DFT results

the reaction Rh(acac)(cod)* → Rh(cyclo[CH2CH2CHCHCH2CHCHCH])(acac)* + H* on Rh(211) precovered with 4.5 Si per nm², 1.78 nm² cell, acac: acetylacetonate, cod: 1,5-cyclooctadiene by RPBE//rev-vdW-DF2 → activation energy from the adsorbed reactant 1.65 eV, transition-state energy referenced to the vapour-phase reactant 1.45 eV
zinc-blende BP, substitutional Ag impurity at the B site by DFT (r2SCAN) → QTAIM charge of the Ag atom with the defect in the +1 charge state 0.04 e, QTAIM charge of the Ag atom with the defect in the 0 charge state -0.03 e, QTAIM charge of the Ag atom with the defect in the -1 charge state -0.06 e
wurtzite GaN, Li–Mn defect pair (Li_Ga–Mn_Ga), charge -2, spin 2, about Cs symmetry, nucleus: Mn with 4 N at 1.85 to 2.04 Å, part of the defect and with the most spin by PBEsol on HSE06 geometries → ∫(ρ↑ − ρ↓) dV over the atom's Voronoi cell 3.569 electrons
β-Si3N4(0001) with 6.0 F and 6.0 NH per nm², etch step (*N)2(*NH)SiF + Cl(g) → (*N)2SiClF + *NH• (Cl• breaking the Si-N back bond (to *NH), from the Si side), 1.50 nm² cell by rev-vdW-DF2//r²SCAN+rVV10 (remark: r2SCAN+rVV10 missed its lab check on barriers; a higher saddle may lie on the way; a lower path may exist; any barrier to the etchant's arrival is left out; semilocal DFT tends to lower or remove radicals' barriers; the saddle covers only a later part of the step; the saddle may be that of another motion; without the halogen atom's spin-orbit coupling) → ETS relative to the separated reactants 3.52 eV
Ni3Si [Pm-3m, no. 221], substitutional Ti impurity at the Si site by DFT (r2SCAN) → partial charge on titanium from Bader analysis 1.44 e, μ(Ti) 0.03 μB, Ω_rel 3.9 Å³, shortest titanium-nickel distance 2.49 Å
a-In–Ga–Zn–O with cation ratio In:Ga:Zn = 5:1:3, H atom (of a hydroxyl; nearest O at 0.969 and 2.39 Å; its O has In at 2.10 Å (which has 5 O), In at 2.23 Å (6 O)) at interstitial H (charge -1; as a hydroxyl; nearest metals In at 2.5 Å, In at 2.6 Å, In at 2.6 Å, Ga at 2.7 Å and Zn at 3.0 Å) by LAK on r²SCAN geometries (remark: such values missed their lab check, which had only other elements; a learned potential made the glass; it may ionize in a larger cell; metals trap two of the electrons, and in HSE06 such forms are almost never as stable as charge +1) → ²H quadrupole coupling constant C_Q 0.292 MHz, ηQ 0.01
reactant complex of the gas-phase ligand exchange Ir(Me-amd)(CO)2 + SiH2Cl2 → IrCl(CO)2 + SiH2ClN(C(CH3)(NCH3))(CH3), singlet; Me-amd: N,N'-dimethylacetamidinate by ωB97X-D3(BJ) → S − S(separated reactants) at 298 K and 1 bar -168.7 J/(mol K), sum of Hirshfeld atomic charges Σq over the fragment from reactant 1 0.08 e
clean Si(001)-(2×1) surface, band of the Si-Ge stretch of GeH2 bonded to C and Si (mixed with the motion of the slab's own bonds; rock of GeH2 bonded to C and Si; one mode per cell) at the reacting site after the step GeH3CH3(g) → GeH2CH3* + H* (at the two atoms of one dimer (bare Si and bare Si)), supercell cross-section 2.4 nm² by r²SCAN+rVV10 (remark: the product may have lower forms) → average length of the stretching bonds 2.382 Å, longitudinal interatomic force constant (Cartesian IFC) of the bond 8.3 eV/Å²
hydroxylated rutile SnO2(110) slab, 4.7 terminal OH and 4.7 μ-OH per nm², C atom (in C2H6Ga; bonded to 3 H and Ga; one of 2 alike) of the adsorbed product of the step O-H* + GaMe3 → O-GaMe2* + CH4, adsorption density 0.78 nm⁻² by PBEsol ΔSCF on r²SCAN+rVV10 geometries (remark: its lab check passed, but had no case like this; the product may have lower forms) → C 1s binding energy (referenced to the vacuum level of the adsorbate-free surface, calibrated to one measured line) 288.64 eV
reaction Al(MeCp)(CH3)* → Al(MeCp)* + CH3* on Al-terminated D023-ZrAl3(110) by r²SCAN+rVV10//rev-vdW-DF2 (remark: the same calculation in rev-vdW-DF2 missed its lab check) → activation energy from the adsorbed reactant 0.10 eV
4H-SiC(0001), with one OH on each top Si atom, ordered monolayer of the aminosilane C15H35NSi (O-H* + R-SiMe2(NMe2) → O-SiMe2R* + HNMe2, R = undecyl), 2.04 molecules per nm², 1 per cell by rev-vdW-DF2 (remark: this kind of calculation missed its lab check; on the hexagonally stacked one of this polytype's two terraces; such changes were mostly too negative; the uncoated slab has two close forms, which differ in work function) → ΔΦ (vacuum level shift, no band bending) 0.03 eV
AuAl [P21/m, no. 11], rearranged defect that replaces one Al with Cl, angle between the a and c axes of 92° by DFT (PBEsol) (remark: not checked against measurements) → E_f − E_f(Cl_Al) at the 2e Al site whose nearest neighbor is Au at 2.61 Å -0.21 eV, E_f − E_f(Cl_Al) at the 2e Al site whose nearest neighbor is Au at 2.59 Å -0.24 eV
aqueous cleavage of the Si-C bond of Si(OH)2F-CH2SiH3 (a cluster model of SiC or SiCO) by water (helped by ethylenediamine), microsolvated by 3 extra waters, 1 mol/L etchant, associative route by ωB97M-V/SMD//B3LYP-D4 (remark: this method missed its lab check) → gas-phase electronic component of the free-energy barrier at 25 °C 144.4 kJ mol⁻¹, solvation contribution to the Gibbs free energy of activation (implicit solvent, 25 °C) -89.6 kJ mol⁻¹, ΔZPE term of the free-energy barrier ΔG‡ at 25 °C 9.4 kJ mol⁻¹, ΔH‡_thermal (25 °C, excl. ZPE) -1.2 kJ mol⁻¹, entropy term (-TΔS) of the free energy barrier at 25 °C 56.1 kJ mol⁻¹
monoclinic HfO2 [P21/c, no. 14], C–Ta defect pair (C_O–Ta_Hf), charge -2, spin 1/2, on the O site with 4 Hf at a mean 2.20 Å, about C1 symmetry, nucleus: Ta with 1 C at 2.03 Å and 6 O at 2.08 to 2.28 Å, part of the defect and with the most spin by hybrid DFT (HSE06) (remark: transition-metal guests' couplings missed their lab check; much of the isotropic part may be the PAW potential's error; the PAW potential made test molecules' isotropic parts too large; the orbital term is left out, and may be large; the isotropic part lacks core polarization; in a test radical the isotropic part was over 25% off the all-electron value) → smallest-magnitude principal value of the ¹⁸¹Ta hyperfine coupling tensor -352 MHz, ¹⁸¹Ta principal hyperfine constant of second-largest magnitude -385 MHz, tantalum-181 principal hyperfine parameter of greatest magnitude -549 MHz
In-Ga-O in the amorphous phase (In:Ga at. ratio 1:2), O atom (bonded to 3 Ga; 3.27 Å from the defect) at interstitial H (charge -1; as a hydroxyl; nearest metals Ga at 2.5 Å, Ga at 2.6 Å, In at 2.8 Å, In at 3.0 Å and In at 3.1 Å) by HSE06 on r²SCAN geometries (remark: such values missed their lab check; a learned potential made the glass; metals trap two of the electrons, and in HSE06 such forms are almost never as stable as charge +1; includes a lasting rearrangement of the glass) → C_Q(¹⁷O) -3.35 MHz
TiAl [P4/mmm, no. 123], brittle cleavage parallel to the (101) crystallographic plane, L1_0 structure, cleaved at an interlayer spacing of 1.42 Å, mixed Ti-Al termination on both surfaces by DFT (r2SCAN) (remark: r2SCAN probably overstates the clean faces' magnetism) → maximum local magnetic moment at a rigid opening of 1.9 Å 0.85 μB, maximum local magnetic moment at a rigid opening of 2.6 Å 0.98 μB, maximum local magnetic moment at a rigid opening of 3.6 Å 1.06 μB, maximum local magnetic moment at large rigid separation 1.10 μB